Compound  Theory  Remark  Result
Fm-3m CaSe (100)/P6₃/mmc Na₃P (0001) junction  r2SCAN+rVV10  -  interfacial work of separation 0.492 J m⁻²; d_min (film–substrate) 2.75 Å; interface dipole (ID) 0.991 eV
Im-3m Nb(110) on Fm-3m Ba2MgWO6(110)  r2SCAN+rVV10  this method failed a lab check: work of separation  interfacial work of separation 1.90 J m⁻²
I-4 Ni₃P (100)/I4/mmm TiAl₃ (001) junction  r2SCAN+rVV10  -  interfacial work of separation 3.95 J m⁻²; d_min (film–substrate) 2.25 Å; ΔΦ (film relative to the substrate) 0.399 eV
I4/mmm Ba₂SnO₄ (001)/Fd-3m Si (110) junction, fit 2  r2SCAN+rVV10  -  interfacial work of separation 1.03 J m⁻²; d_min (film–substrate) 1.66 Å; interface dipole (ID) -4.20 eV